{"formula": "uncovered (111) face of iridium", "case": "surface Ir atom (bonded to 9 Ir, and to O of the adsorbate; level with the adsorbate-free surface's top heavy atom; one of 4 alike) beside reacted RuO4 (split into O3Ru (on Ir) and O (on Ir)), adsorbate coverage of 0.98 per nm²", "xc": "r²SCAN+rVV10", "remark": "other products may be lower", "shortest Ir–Ir bond length [angstrom]": 2.63, "longest Ir–Ir bond [angstrom]": 2.77, "d(Ir–O_ads) [angstrom]": 2.02}